{"formula": "cubic Mo", "sg": "Im-3m", "case": "Al_Mo–S_Mo defect pair, cell with 108 lattice sites, actual separation 3.07 Å, nominal site separation 3.15 Å, 4 mutual host neighbours", "xc": "r2SCAN meta-GGA", "shortest S-Mo interatomic distance [Å]": 2.49, "displacement of S from the ideal lattice site [Å]": 0.24}